DFT results

- HfZrO4 (space group Pc), H_i–O_i complex, polar orthorhombic phase, Hf and Zr in alternate (001) planes, charge -1, at a 3-fold site of O, C1 symmetry, atom: the defect's H, with 1 O and 2 Zr as neighbours: r2SCAN (remark: further local modes may be missing) H···O distance to the nearest acceptor that the O–H bond points toward 1.61 Å, O···O distance to the nearest acceptor that the O–H bond points toward 2.39 Å, O-H···O angle to the nearest acceptor that the O-H bond points toward 134 deg
- InGaZnO4 (space group P2/m), interstitial H next to interstitial O, Ga and Zn ordered in rows, charge +1, C1 symmetry, atom: the defect's H, with 1 O as neighbours: r2SCAN H···O distance to the nearest acceptor that the O–H bond points toward 1.74 Å, O···O distance to the nearest acceptor that the O–H bond points toward 2.58 Å, O-H···O angle to the nearest acceptor that the O-H bond points toward 140 deg
- m-ZrO2, N_O–H_i complex, charge 0, at a 3-fold site of O, C1 symmetry, atom: the defect's H, with 1 N and 2 Zr as neighbours: r2SCAN H···A distance (A = nearest acceptor faced by N–H, here O) 2.15 Å, nitrogen–oxygen distance from the donor to the closest acceptor that its N–H bond points towards 2.75 Å, N-H···O angle to the nearest acceptor that the N-H bond points toward 116 deg
- o-HfO2 (space group Pca2_1), N_O–H_i complex, charge state 0, 3-fold coordinated O site, C1 symmetry: RPBE at r2SCAN's lattice H···O distance from the defect H atom to the nearest acceptor it points toward 2.075 Å, N–H bond length at the defect 1.025 Å
- Si2N2O (space group Cmc2_1), H_i center, charge +1, C1 symmetry, atom: the defect's H, with 1 N as neighbours: r2SCAN H···A distance (A = nearest acceptor faced by N–H, here O) 2.41 Å, nitrogen–oxygen distance from the donor to the closest acceptor that its N–H bond points towards 2.69 Å, N-H···O angle to the nearest acceptor that the N-H bond points toward 94 deg
- rhombohedral perovskite LaAlO3, H_i center, charge +1, C1 symmetry, atom: the defect's H, with 1 O and 2 La as neighbours: r2SCAN H···O distance to the nearest acceptor that the O–H bond points toward 1.72 Å, O···O distance to the nearest acceptor that the O–H bond points toward 2.58 Å, O-H···O angle to the nearest acceptor that the O-H bond points toward 144 deg
- c-In2O3, H_i–O_i complex, charge state -1, C3 symmetry: HSE06 at r2SCAN's lattice H···O distance from the defect H atom to the nearest acceptor it points toward 2.351 Å, O–H bond length at the defect 0.962 Å
- ZnO, N_O–H_i complex, charge state 0, Cs symmetry: r2SCAN H···O distance from the defect H atom to the nearest acceptor it points toward 2.32 Å, N–H bond length at the defect 1.028 Å, total spin moment m_spin 0 μ_B
- α-quartz SiO2, N_O–H_i complex, charge state +1, C1 symmetry: r2SCAN H···O distance from the defect H atom to the nearest acceptor it points toward 2.326 Å, N–H bond length at the defect 1.031 Å, total spin moment m_spin 1 μ_B
- β-Ga2O3, H_i–O_i complex, charge -1, C1 but nearly Cs symmetry, atom: the defect's H, with 1 O as neighbours: r2SCAN H···O distance to the nearest acceptor that the O–H bond points toward 1.34 Å, O···O distance to the nearest acceptor that the O–H bond points toward 2.33 Å, O-H···O angle to the nearest acceptor that the O-H bond points toward 176 deg
- alpha-Al2O3 (space group R-3c), N_O–H_i complex, charge state +1, C1 symmetry: r2SCAN H···O distance from the defect H atom to the nearest acceptor it points toward 1.857 Å, N–H bond length at the defect 1.028 Å, total spin moment m_spin 1 μ_B